First-principles data

MS2 predicts that Pt6GeSi2 (P31m) (remark: doubtful) has a mean atomic volume of 14.6 A^3/atom. r2SCAN+rVV10 predicts that Cd2ZnTe3 (I-4m2) has a calculated minimum direct energy gap of 1.279 eV.